[DFT-HSE06] monoclinic HfO₂ [P2₁/c, #14], Nb_Hf–Fᵢ pair, charge +1, spin 1/2, about C1 symmetry, nucleus: Hf with 7 O at 2.05 to 2.26 Å, 3.01 Å from the atom with the most spin (remark: the isotropic part lacks core polarization): ¹⁷⁷Hf principal hyperfine coupling constant (smallest in magnitude) = -6.19 MHz, ¹⁷⁷Hf A-tensor eigenvalue of intermediate magnitude = -6.45 MHz, ¹⁷⁷Hf principal hyperfine coupling constant (largest in magnitude) = -7.16 MHz